| crystal | symmetry | system | functional | remark | result |
|---|---|---|---|---|---|
| NaVO2F2 | P21 | magnesium replacing sodium, at the chemical potential limit most favorable to the defect | r2SCAN with HSE06 band edges | further charges may be stable | formation energy with the Fermi level at midgap -0.32 eV |
| CuAuSn | I4/mmm | (101) surface, terminated by Cu over Sn and, on the other side, terminated by Sn over Au | r2SCAN | - | γ_avg 0.99 J/m2; half the trace of the mean surface stress tensor (tensile positive) 0.6 N/m |
| silver orthothiophosphate | Pmn21 | (100) surface, terminated by AgS over AgPS2 | r2SCAN | - | tensile surface stress τ averaged over in-plane directions 0.1 N/m |
| KInBr3 | P-3 | selenium replacing bromine, on the 6g position, fractional coordinates 0.09, 0.39, 0.12 | r2SCAN+rVV10 with HSE06 band edges | - | ε(2+/3+) − Ev 0.28 eV; Ec − ε(2+/3+) 3.05 eV; ε(+/2+) − Ev 0.53 eV; Ec − ε(+/2+) 2.79 eV; acceptor ionization energy (-/0) 1.80 eV; Ec − ε(-/0) 1.52 eV |
| iodosyl sulfate | C2/c | (001) surface, terminated by O over 2 O, from the bulk band edges | r2SCAN+rVV10 | - | valence band maximum below the vacuum level 7.40 eV |
| EuDyCuS3 | Pnma | (100) surface, terminated by S over Dy and S | r2SCAN | - | work function Φ 3.82 eV |
| Nb9PdAs7 | P-6 | (21-30) surface, terminated by Nb2As over As and, on the other side, terminated by As over As and Nb | r2SCAN | - | γ_avg 1.84 J/m2; half the trace of the mean surface stress tensor (tensile positive) 0.2 N/m |
| brannerite-type cadmium metavanadate | - | missing vanadium atom | HSE06 | - | ε(0/+) − Ev 0.99 eV; donor ionization energy (0/+) 2.69 eV; acceptor ionization energy (-/0) 1.52 eV; Ec − ε(-/0) 2.17 eV; ε(2-/-) − Ev 2.59 eV; Ec − ε(2-/-) 1.09 eV |
| WMn2B4 | Immm | (112) surface, terminated by B over MnB | r2SCAN | - | magnetization integrated within the sphere around each topmost Mn atom 2.89 μ_B |
| arsenic dioxide | P-1 | - | r2SCAN+rVV10 | - | monolayer thickness between outermost atomic centers 3.67 Å; bulk layer spacing d 5.23 Å; shortest distance between atoms in adjacent layers 2.87 Å |
| InAlSb2 | I-42d | interstitial H | HSE06 | - | ε(-/+) − Ev 0.66 eV; Ec − ε(-/+) 0.66 eV |
| bismuthyl iodate | Pca21 | missing bismuth atom | HSE06 | - | ε(+/2+) − Ev 0.45 eV; Ec − ε(+/2+) 3.10 eV; ε(3-/+) − Ev 1.28 eV; Ec − ε(3-/+) 2.27 eV |
| Ho2CF2 | P-3m1 | (0001) surface, ending in F over Ho | r2SCAN | - | surface energy 0.38 J/m2 |
| SrCuPS4 | I-4 | (112) surface, terminated by S over 2 S, from the bulk band edges | r2SCAN+rVV10 | - | E_vac − E_CBM 3.00 eV |
| YCoAl2 | Cmcm | (001) surface, terminated by Al over YCo | r2SCAN | - | outward relaxation of surface Al atoms relative to the slab center -0.12 Å |
| Y3ONS2 | C2/m | antisite sulfur on the nitrogen sublattice | HSE06 | further charges may be stable | ε(0/+) − Ev 3.16 eV; donor ionization energy (0/+) 0.07 eV |
| SrCuInS3 | P21/m | interstitial H, in the growth that favours it most | r2SCAN with HSE06 band edges | - | formation energy with the Fermi level at midgap 1.65 eV |
| Ti3B4 | Immm | (011) surface, terminated by Ti over Ti and B | r2SCAN | - | work function Φ 3.74 eV |
| Mg2CdSeS2 | Cmc21 | (100) surface, terminated by MgS over MgS, from the bulk band edges | r2SCAN+rVV10 | - | E_vac − E_CBM 3.66 eV |
| K3AlAs2 | P-1 | antisite aluminum on the arsenic sublattice, Wyck. 2i, x/a = 0.3, y/b = 0.66, z/c = 0.81 | r2SCAN+rVV10 with HSE06 band edges | - | number of unpaired spins in charge state +1 1; number of unpaired spins in charge state 0 2; number of unpaired spins in charge state -1 1 |
| magnesium metaphosphate | C2/c | missing oxygen atom, on the 8f position with (x, y, z) = (0.03, 0.38, 0.4) | DD-RSH-CAM | further charges may be stable | ε(+/2+) − Ev 3.20 eV; Ec − ε(+/2+) 7.49 eV; ε(0/+) − Ev 3.96 eV; donor ionization energy (0/+) 6.73 eV |
| orthorhombic zinc monoantimonide | Pbca | - | r2SCAN with HSE06 band edges | - | p-type pinning energy E_pin(p) − E_VBM -0.52 eV; depth of the n-type pinning level below EC 0.16 eV |
| Sm2ErYP4 | P2/m | neutral missing yttrium atom, in the yttrium-rich limit | r2SCAN | - | unrelaxed E_form 7.85 eV |
| BaTeO4 | P21/c | (10-2) surface, ending in BaO over O, from the bulk band edges | r2SCAN | - | valence band maximum below the vacuum level 5.61 eV |